DFT results

## the reactant complex of the gas-phase protolysis TiI4 + (CH3)2NNH2 → Ti(CH3N(CH3)NH)I3 + HI, singlet
ωB97X-D3(BJ) results
d(H–I) for the bond formed by the reaction: 2.87 Å
Mayer bond index of the H-I bond that the reaction creates: 0.02

## copper (Fm-3m), antimony on the copper sublattice at the γ_us configuration for (111) slip by 1/6[11-2]
PBEsol on r2SCAN geometries results
remark: not checked against measurements
E_seg at the site nearest the fault plane, negative for binding: -0.179 eV

## romarchite (tin(II) oxide), vacancy-hydrogen pair (v_{Sn}–H_{i}), charge -1, atom: Sn with 4 O at 2.12 to 2.34 Å, 3.5 Å from the defect
PBEsol ΔSCF on r2SCAN geometries results
remark: such values missed their lab check, which had only other elements
Sn 3d core-level shift relative to the perfect crystal: -0.40 eV

## bare amorphous InGaZnO4, reaction Ta(NMe2)5 → Ta(NMe2)4* + NMe2* (dissociative adsorption), 1.16 nm² cell
r2SCAN+rVV10 results
remark: one patch of a glass that a learned potential made
zero-point vibrational contribution to ΔE_ads in the pre-reaction state: 0.01 eV

## hydroxylated (-111) surface of monoclinic ZrO2, with 4.5 bridging OH groups per nm², reaction O-H* + Ru(EtCp)2 → O-Ru(EtCp)* + EtCpH (Ru(EtCp)2 = bis(ethylcyclopentadienyl)ruthenium) at a full inhibitor layer of aniline (bound by aniline + OH* → C6H6N* + H2O; 2.3 per nm²), less one molecule per cell,, 1.33 nm² cell
rev-vdW-DF2//r2SCAN+rVV10 results
remark: not checked against measurements; the separated products may be too high
ΔE, separated reactants → separated products: 1.43 eV

## bixbyite In2O3 (Ia-3), vacancy of In next to interstitial H, charge -2, on the In site with 6 O at 2.13 to 2.23 Å
r²SCAN results
remark: such values missed their lab check, which had only other elements
initial-state In 3d core-level binding energy shift relative to the pristine crystal for an atom 3.8 Å from the defect center (higher value of 2 inequivalent site types at that distance): -0.95 eV

## Al(CH3CH(CH2)CH3)2I* → Al(CH3CH(CH2)CH3)I* + CH3CH(CH2)CH3* on the Al-terminated γ-TiAl(110) surface
harmonic transition-state theory on r2SCAN+rVV10//rev-vdW-DF2 results
remark: the same calculation in rev-vdW-DF2 missed its lab check on barriers; the slab's lower magnetic state isn't used
log10 of the forward rate constant in s⁻¹ at 200 °C: 12.2
log10 of the forward rate constant in s⁻¹ at 300 °C: 12.2
log10 of the forward rate constant in s⁻¹ at 400 °C: 12.3
300 °C reverse rate constant per site at unit coverages, log10(k/s⁻¹): 10.4
log10 of the reactive uptake coefficient per gas-surface collision at T = 300 °C: 0.0

## gas-phase dissociative ionization e⁻ + PH2(OtBu) → PH(OtBu)⁺ + H + 2 e⁻
ωB97M-V//ωB97X-D3(BJ) results
remark: not checked against measurements
thermochemical threshold at 0 K: 10.53 eV

## interstitial H in amorphous In-Ga-Sn oxide (In:Ga:Sn = 4:1:1), 155-atom sample no. 1
HISS + transition-state theory with r2SCAN prefactors results
remark: a learned potential made the glass; the activation energy is too high, to judge by measurements
base-10 logarithm of the defect diffusivity in cm²/s at 100 °C in the +1 charge state: -20.7
base-10 logarithm of the defect diffusivity in cm²/s at 200 °C in the +1 charge state: -16.5
base-10 logarithm of the defect diffusivity in cm²/s at 300 °C in the +1 charge state: -13.8
base-10 logarithm of the defect diffusivity in cm²/s at 400 °C in the +1 charge state: -12.0

## NO* on Al/Sc-terminated Al3Sc(111), 1.16 nm² cell
r2SCAN+rVV10//rev-vdW-DF2 results
remark: not checked against measurements
adsorption energy per adsorbate averaged over the adlayer, 0.9 per square nanometre, negative if bound: -3.21 eV
adsorption energy per adsorbate averaged over the adlayer, 3.4 per square nanometre, negative if bound: -3.27 eV

## Sc-substituted wurtzite AlN (25% cation-site substitution), (0001) film at +2% biaxial strain, one quasi-random Al36Sc12N48 cell, uniform polarization reversal through the layered hexagonal structure
HSE06 on r2SCAN+rVV10 geometries results
computed energy band gap (at the transition state): 2.85 eV

## Ru (Fm-3m), interstitial C at the coherent twin boundary on (111)
PBEsol on r2SCAN geometries results
remark: not checked against measurements
segregation energy at the lowest-energy site in the fault (negative = bound): 0.847 eV
E_seg at the most stable site near the fault, negative for binding: 0.051 eV

## polar Pca2₁ phase of Hf0.5Zr0.5O2 with 6.25 cat.% Ce, clamped to the polar phase's (111) plane at +2% biaxial strain, in its own lowest orientation, one quasi-random Hf15Zr15Ce2O64 cell
PBEsol results
remark: not checked against measurements
energy difference from the polar Pca2_1 film, E − E_film(Pca2_1): 0.0 meV per formula unit

## gaseous GaH2(SMe), name: dihydrido(methanethiolato)gallium
binary-encounter-Bethe (BEB) theory on Hartree-Fock orbitals with an ωB97M-V threshold results
remark: not checked against measurements
peak total electron-impact ionisation cross-section: 10.4 Å²
peak position of the electron-impact ionization cross section: 67 eV

## an O vacancy near the interface of Al2O3 on As-terminated GaAs(001), 1.8 Å into the amorphous Al2O3 from interface 1, the upper As-terminated (001) face of GaAs against Al2O3, total charge +1, reaction: H in the O vacancy → the vacancy + H on a nearby anion
HISS + transition-state theory with a kT/h prefactor results
remark: one path at one site in one model; not checked against measurements
common logarithm of the forward rate coefficient in s⁻¹, with zero-point correction, at 125 °C: -15.2
common logarithm of the forward rate coefficient in s⁻¹, with zero-point correction, at 400 °C: -3.5
decadic logarithm of the ZPVE-corrected rate constant of the reverse reaction in s⁻¹ at 125 °C: 1.3
decadic logarithm of the ZPVE-corrected rate constant of the reverse reaction in s⁻¹ at 400 °C: 6.3

## wurtzite-structured AlN(0001) thin film with zirconium (0001) top and bottom electrodes shorted together, 8 cation planes thick, hcp Zr strained to fit the film, single domain
PBEsol with a finer k-mesh on r2SCAN+rVV10 geometries results
remark: the same calculation in r2SCAN+rVV10 missed its lab check; an electrode reconstructed; an interface reacted; includes any change in the interface's bonding
n-type Schottky barrier for P away from the electrode relative to P toward it: -0.43 eV

## isolated system of one neutral iodine atom and one neutral iridium atom, lowest electronic state found, the interaction energy over the bare nuclei's repulsion
scalar-relativistic r2SCAN results
remark: not checked against measurements; lacks spin-orbit coupling, which matters here
interatomic screening function at 1.2 Å separation: 0.00276
interatomic screening function at 1.3 Å separation: 0.00191
interatomic screening function at 1.4 Å separation: 0.00130
interatomic screening function at 1.5 Å separation: 0.000859
interatomic screening function at 1.6 Å separation: 0.000549
interatomic screening function at 1.8 Å separation: 0.000175

## a-SiO2 (4.1 OH/nm²), band of the N-C stretch of CH3 bonded to N (mixed with the C-C stretch of CH3 bonded to C; the lower in wavenumber of 2 such; 2 modes per cell) at the reacting site before the step O-H* + O-Hf(NEtMe)3* → (O)2Hf(NEtMe)2* + HNEtMe (earlier: Hf(NEtMe)4 binds at O-H and loses NEtMe as HNEtMe), 1.5 nm² cell
PBEsol results
remark: one small patch, and a learned potential made the glass
avg. bond length (stretching bonds): 1.454 Å

## third transition state in the aqueous cleavage of the Si-Si bond of Si(OSiH3)(SiH3)2-SiH3 (a cluster model of silicon under its native oxide) by F⁻, 3 further explicit waters, etchant at 1 mol/L, associative path; at this point: 2 H transfers
ωB97M-V/SMD//B3LYP-D4 results
central Si atomic charge (IAO): 1.11 e
net atomic charge of the leaving Si from IAO population analysis: 0.11 e

## an extra Li atom in organosilicate glass (SiCOH) with one methyl group to each Si, charge +1, Fermi level at mid-gap, mean over cells' lowest sites
HSE06 on r2SCAN geometries results
remark: not checked against measurements; the glass is a bond-switching model
solution energy relative to an isolated Li atom: -2.98 eV

## amorphous phase of In-Ga-Zn-O with 1:1:2 cation stoichiometry, Zn atom (neighbours O at 1.92, 1.97, 2.05 and 2.05 Å; H at 1.70 Å; nearest metal In at 2.91 Å; 1.7 Å from the defect) at interstitial H (charge 0; as H on metal; nearest metals Zn at 1.7 Å, Ga at 2.0 Å, Zn at 2.3 Å, Ga at 2.5 Å and Ga at 3.4 Å)
r²SCAN results
remark: a learned potential made the glass; the structure isn't a minimum in HSE06; the isotropic part lacks core polarization; this form is never the stable one in HSE06
a_iso(⁶⁷Zn): -45.8 MHz
principal ⁶⁷Zn HFCC (smallest in magnitude): -30.2 MHz
⁶⁷Zn HFC tensor principal value of intermediate magnitude: -43.7 MHz
principal value of A(⁶⁷Zn) with the largest magnitude: -63.5 MHz

## amorphous In-Ga-Zn oxide (In:Ga:Zn = 2:2:1), O atom (bonded to 3 In at 2.06 to 2.11 Å), defect-free, quenched sample 7
HSE06 on r2SCAN geometries results
remark: such values missed their lab check; a learned potential made the glass
C_Q(¹⁷O): 4.53 MHz

## gallium mononitride, niobium atom occupying a gallium lattice site (NbGa)
r2SCAN with HSE06 band edges results
zero-phonon line for hole capture in charge state +1: 2.47 eV
relaxation energy for hole capture in charge state +1: 0.63 eV
mean phonon energy ħω for hole capture at q = +1: 83 meV
lower limit on the Huang–Rhys factor for hole capture by a center of charge +1: 7.7
classical nonradiative hole-trapping barrier (defect charge +1 before capture): 1.32 eV
PL FWHM (300 K, hole capture, initial charge +1): 0.56 eV

## reactant complex of the gas-phase abstraction Si(CH3)3(N(CH3)2) + OH → Si(CH3)3(N(CH2)(CH3)) + H2O, doublet
ωB97X-D3(BJ) results
interatomic distance R(C-H) for the bond cleaved during the reaction: 1.10 Å
Mayer bond index of the C-H bond that the reaction cleaves: 0.95
d(O–H) for the bond formed by the reaction: 2.82 Å
Mayer bond index of the O-H bond that the reaction creates: 0.00

## SiO2 film on the Si(110) substrate in model 2, Si atom (bonded to 1 O at 1.64 Å and 3 Si at 2.31 to 2.33 Å; 2.0 Å into the Si from the interface) in a stack
r2SCAN ΔSCF on HSE06 geometries results
remark: atoms' shifts narrowly missed their lab check; one small model of the interface; the frozen core made Si's shifts 12% too large in test molecules
Si 2p XPS peak shift towards higher binding energy from the average position inside the elemental silicon: 0.68 eV

## sinoite (disilicon dinitride oxide), phosphorus atom occupying a silicon lattice site (PSi), charge 0, spin 1/2, about C1 symmetry, nucleus: N with 1 P at 1.70 Å and 2 Si at 1.73 to 1.75 Å, 1.7 Å from the atom with the most spin
r2SCAN on HSE06 geometries results
remark: this charge is never the stable one; in a test radical the isotropic part was over 25% off the all-electron value
isotropic hyperfine parameter A_iso of ¹⁴N: 26.9 MHz
dipolar hyperfine coupling T of ¹⁴N (A∥ = A_iso + 2T): 1.91 MHz

## 3C-carborundum (F-43m), chromium atom occupying a silicon lattice site (CrSi), in its lowest form at each charge
HSE06 results
remark: not checked against measurements
triply degenerate eigenvalue of the elastic dipole tensor (q = 0, > 0 for dilatation of the crystal): 4.1 eV

## α-germanium(II) telluride, interstitial titanium (Ti_{i})
r2SCAN+rVV10 results
remark: this charge state isn't settled
nearest-neighbor Ti-Te distance (charge state +2): 2.74 Å
nearest-neighbor Ti-Te distance (charge state +1): 2.73 Å

## Ir(hfac)(CO)2 adsorbed on Ir(211), hfac: hexafluoroacetylacetonate
rev-vdW-DF2 results
remark: this method missed its lab check; some starts fell apart, so it may be short-lived
adsorption energy E_ads (negative = bound): -4.20 eV
formation energy relative to Ir(s), CH4(g), H2O(g), HF(g) and H2(g): 9.96 eV

## reaction CH3C(CH2)CH3* + O* → CH3C(CH2)CH2* + OH* on the Mo(110) surface
optB88-vdW//rev-vdW-DF2 results
remark: the same calculation in rev-vdW-DF2 missed its lab check
reaction barrier referenced to the separately adsorbed reactants: 1.32 eV

## isolated system of one neutral magnesium atom and one neutral silicon atom, lowest electronic state found, relative to the separate atoms
scalar-relativistic ωB97M-V results
remark: not checked against measurements
two-body interaction energy at 0.35 Å separation: 1111.2 eV
two-body interaction energy at 0.4 Å separation: 811.8 eV
two-body interaction energy at 0.45 Å separation: 619.9 eV
two-body interaction energy at 0.5 Å separation: 490.8 eV
two-body interaction energy at 0.6 Å separation: 288.4 eV
two-body interaction energy at 0.7 Å separation: 169.1 eV

## InAs (F-43m) with 6.25% of the As atoms replaced by Si (1.1×10²¹ cm⁻³), periodic array of neutral dopants, at the undoped r2SCAN+rVV10 lattice, no spin-orbit coupling
LAK on r2SCAN geometries results
remark: not checked against measurements
number of mobile holes per impurity atom: 1